Simulation summary

K₄Y₂Sb₂Se₇I in Cm, monoclinic (far pair) was studied in GGA-PBEsol (remark: doubtful), where its interaction energy of the pair (negative for attraction) equals -0.145 eV. Ta₅CdS₁₂ in P6̄2m, hexagonal (close pair) was studied in r2SCAN-L (remark: doubtful: it includes the strain energy of another functional's geometry), where its interaction energy of the pair (negative for attraction) equals 0.753 eV. Pd6Se7Cl in P21/m (middle pair) was studied in vdW-DF3-opt2 (remark: doubtful: it includes the strain energy of another functional's geometry), where its interaction energy of the pair (negative for attraction) equals 0.070 eV. AlPd₁₁Sn₄ in P4/mmm, tetragonal (middle pair) was studied in SevenNet-l3i5 (machine-learned potential), where its interaction energy of the pair (negative for attraction) equals 0.535 eV. Within r²SCAN, Ge₆Si₉Sb in P1, triclinic (middle pair) (remark: doubtful: the cell, or its vacuum, may be too small for this result) is found to have an interaction energy of the pair (negative for attraction) of 0.304 eV. Within DFT-LDA, NaGa5S9 in P1 (middle pair) (remark: doubtful: it includes the strain energy of another functional's geometry) is found to have an interaction energy of the pair (negative for attraction) of 0.316 eV. Within PET-OMAD-S (machine-learned potential), CaCu₄Al₇Pb in P1, triclinic (far pair) (remark: doubtful: the cells may differ in a second way, such as a distortion that only some of them made, so their differences needn't come from the stated change) is found to have an interaction energy of the pair (negative for attraction) of 0.052 eV. Ca₃Ti₅SbO₁₂ in Cm, monoclinic (close pair) was studied in r2SCAN+D3(BJ)-ATM (remark: doubtful: it includes the strain energy of another functional's geometry), where its interaction energy of the pair (negative for attraction) equals -1.163 eV. Zr₄IrPt₇Ag₄ in Immm, orthorhombic (middle pair) was studied in MS-B86bl (remark: doubtful: it includes the strain energy of another functional's geometry), where its interaction energy of the pair (negative for attraction) equals 0.021 eV. Y₇TaIr₆Au₂ in I4mm, tetragonal (close pair) was studied in HSE (remark: doubtful: it includes the strain energy of another functional's geometry), where its interaction energy of the pair (negative for attraction) equals -0.694 eV. In₈BiAs₉ in P1, triclinic (close pair) was studied in r²SCAN (remark: doubtful), where its interaction energy of the pair (negative for attraction) equals 0.016 eV. Within HSE, BeAl₆P₂As₅ in C2, monoclinic (middle pair) (remark: doubtful: it includes the strain energy of another functional's geometry) is found to have an interaction energy of the pair (negative for attraction) of -0.176 eV. Within HSE12, Mg₅Pt₂₀Zn₁₃Sn₂ in I4, tetragonal (close pair) (remark: doubtful: it includes the strain energy of another functional's geometry) is found to have an interaction energy of the pair (negative for attraction) of 0.214 eV. NaAl₁₁N₁₂ in R3, rhombohedral (far pair) was studied in PET-OMat-S (machine-learned potential) (remark: doubtful: the cell, or its vacuum, may be too small for this result), where its interaction energy of the pair (negative for attraction) equals -0.829 eV. Within r2SCAN+SOC, W₃AgRh₈ in P1, triclinic (far pair) (remark: doubtful: it includes the strain energy of another functional's geometry) is found to have an interaction energy of the pair (negative for attraction) of 0.013 eV. Within HISS, Ta₄Nb₂Si₂C₇P in Pm, monoclinic (close pair) (remark: doubtful: it includes the strain energy of another functional's geometry) is found to have an interaction energy of the pair (negative for attraction) of -4.058 eV.